DFT results

[r²SCAN] an extra Zn atom in amorphous NbN, relaxed from the largest voids, mean over sites (remark: this method missed its lab check; a learned potential made the glass; other atoms move most in some hops; an estimate, as the glass settled further at some sites; single hops understate the barrier to diffusion): solution energy at the easiest hop's saddle (against bulk Zn) = 2.68 eV
[PBEsol on r2SCAN geometries] interstitially incorporated Mo in amorphous W2N, relaxed from the largest voids, mean over sites (remark: the same calculation in r2SCAN missed its lab check; a learned potential made the glass; an estimate, as the glass settled further at some sites; some hops end in hardly any well; single hops understate the barrier to diffusion): solution energy at the easiest hop's saddle (against bulk Mo) = 1.54 eV
[r²SCAN] interstitially incorporated Ta in amorphous Ir45Ta55, relaxed from the largest voids, mean over sites (remark: not checked against measurements; a learned potential made the glass; other atoms move most in some hops): solution energy at the easiest hop's saddle (against bulk Ta) = 2.14 eV